wurtzite GaN (space group P63mc), Cd on Ga's site next to Mn on Ga's site, charge -1, spin 2, about Cs symmetry, nucleus: Ga with 4 N at 1.94 to 1.95 Å, 3.2 Å from the atom with the most spin, mean of 2 alike | DD-PBE0 on HSE06 geometries | quadrupole coupling eQVzz/h of ⁶⁹Ga -4.33 MHz | net spin on the atom (in its Voronoi cell) 0.009 electrons